Simulation summary

HSE06 hybrid DFT gives an oxygen-site vacancy complexed with hafnium at the lanthanum position (VO–HfLa) in A-type lanthana (charge -3, spin 1, on the O site with 4 La at a mean 2.39 Å, about Cs symmetry, nucleus: La with 7 O at 2.39 to 2.82 Å, 6.58 Å from the atom with the most spin) (remark: hardly checked against measurements for such a metal; the ground state is unsure; the orbital term is left out, and may be large; the isotropic part lacks core polarization) a principal ¹³⁹La hyperfine value (smallest in size) of 6.05 MHz, a principal ¹³⁹La hyperfine value (middle in size) of 6.71 MHz and a principal ¹³⁹La hyperfine value (largest in size) of 7.00 MHz.